Simulation summary

| Crystal | Space group | System | Method | Remark | Isotropic hyperfine coupling constant of ⁶⁷Zn [MHz] | Axial hyperfine parameter b(⁶⁷Zn) (where A∥ = a + 2b) [MHz] |
|---|---|---|---|---|---|---|
| zinc oxide | - | missing Zn atom (v_Zn), charge -1, spin 1/2, about Cs symmetry, nucleus: Zn with 4 O at 1.94 to 2.00 Å, 2.0 Å from the atom with the most spin, mean of 2 alike | HSE06 | the isotropic part lacks core polarization | -18.4 | -1.69 |
| IGZO | P2/m | Rh replacing Ga (Rh_Ga), Ga and Zn ordered in rows, charge +1, spin 1/2, about Cs symmetry, nucleus: Zn with 4 O at 1.96 to 2.06 Å, 3.42 Å from the atom with the most spin, mean of 2 alike | HSE06 | the isotropic part lacks core polarization | 4.21 | 0.99 |